First-principles data

r²SCAN+rVV10 run on (110)-oriented CrTaO₄ surface in I4₁md, #109, film thickness 9.3 Å finished: net spin moment = 0.50 μB per atom
PBEsol run on MnFePtNi in R3m, (11-20) surface, 6.7 Å film (remark: not the ground state) finished: net spin moment = 1.80 μB per atom
revPBE run on (112̄0)-oriented NiPt surface in R3̄m, #166, film thickness 5.4 Å finished: net spin moment = 0.61 μB per atom
PBE run on La₄CuPtO₈ in Cmmm, #65 finished: net spin moment = 0.00 μB per atom
PW91 run on Mo₂Fe in Fmmm, #69 finished: net spin moment = 0.72 μB per atom
PBEsol run on TiZr, (100) thin film, t_film ≈ 8 Å, surface ∥ parent {11-20}_hex, Ga replacing the outermost Ti finished: net spin moment = 0.11 μB per atom
PBE run on Fe₄Ni in I4/mmm, #139 finished: net spin moment = 2.23 μB per atom [measured: Fe0.8Ni0.2 (alloy): saturation moment per atom 2.22 μB]
PBE run on RuFe2Ni in P4/mmm, (110) surface, 6.3 Å film finished: net spin moment = 1.86 μB per atom
LDA run on CoFe, (110) thin film, ~12 Å thick, outermost Fe replaced by Pt finished: net spin moment = 1.71 μB per atom
r2SCAN run on CoNiPd₂ in Pmm2, #25 (remark: doubtful: it relaxed to a cell whose proportions differ from the given one's by over 8%) finished: net spin moment = 0.85 μB per atom
HSE06 run on NiClI in R3m, #160 finished: net spin moment = 0.67 μB per atom
HSE03 run on TiPS₃ in R3̄, #148 (remark: doubtful) finished: net spin moment = 0.29 μB per atom
WC run on (010)-oriented Li₂CuO₂ surface in Immm, #71, film thickness 7.4 Å finished: net spin moment = 0.19 μB per atom
PBE run on (100)-oriented PdNi₂ surface in Immm, #71, film thickness 4.0 Å finished: net spin moment = 0.64 μB per atom
r2SCAN run on CoNi4 in C2/m finished: net spin moment = 0.92 μB per atom
PBE run on RuCo₅Ni in Cm, #8 finished: net spin moment = 1.24 μB per atom
r2SCAN run on (100)-oriented MnGaGe surface in P4/nmm, #129, film thickness 3.9 Å finished: net spin moment = 1.31 μB per atom
LDA run on CrZnTe2 in R-3m (remark: not the ground state) finished: net spin moment = 0.81 μB per atom
PBEsol run on Fe₃Ni₃O₈ in R3̄m, #166 (remark: doubtful) finished: net spin moment = 0.43 μB per atom
PBEsol run on HfCoNiSi₂ in I4̄m2, #119 finished: net spin moment = 0.02 μB per atom
HSE06 run on VSnS4 in C2/m finished: net spin moment = 0.17 μB per atom
r2SCAN run on (100)-oriented Ni₃Fe surface in Pmmn, #59, film thickness 6.0 Å finished: net spin moment = 1.29 μB per atom
PBE run on FeSb in P63/mmc, (11-20) surface, 4.0 Å film finished: net spin moment = 0.95 μB per atom
PBE run on (100)-oriented TiFe₃Co₂ surface in Cmmm, #65, film thickness 8.0 Å (remark: doubtful) finished: net spin moment = 1.61 μB per atom
PBE run on CrO₂, (100) thin film, ~9 Å thick, outermost O replaced by S finished: net spin moment = 0.67 μB per atom
AM05+U run on MoV₃O₈ in Cm, #8 finished: net spin moment = 0.42 μB per atom
LDA run on (101)-oriented CaCo₂As₂ surface in I4/mmm, #139, film thickness 7.5 Å finished: net spin moment = 0.00 μB per atom
PBEsol run on Mn₂CoIrSi₂ in Pmc2₁, #26 finished: net spin moment = 0.99 μB per atom
PBEsol run on C38-type MnAlGe finished: net spin moment = 0.61 μB per atom [measured: saturation moment per atom 0.567 μB (Cu2Sb type, spontaneous moment)]
LDA run on (110)-oriented WCoCuAl surface in P4mm, #99, film thickness 7.9 Å finished: net spin moment = 0.08 μB per atom
PBE run on (110)-oriented Fe₂CoPd surface in P4/mmm, #123, film thickness 5.7 Å finished: net spin moment = 1.99 μB per atom
HSE06 run on (112̄0)-oriented MnHgSeTe surface in P3m1, #156, film thickness 6.6 Å (remark: not the ground state) finished: net spin moment = 1.25 μB per atom